Within r2SCAN+rVV10, monolayer MoS2, after adsorbing 2.9 F per nm² (1.40 nm² cell) (remark: a rebuilt layer, which a real surface needn't reach; from a provisional projection; its electronic state is in doubt) is found to have a baseline mean ICOHP per surviving Mo–S back bond, prior to modification, surface Mo that goes on to bond 1 added F of -3.46 eV and a post-modification mean ICOHP of surviving back bonds to S at surface Mo bonded to 1 added F of -3.67 eV.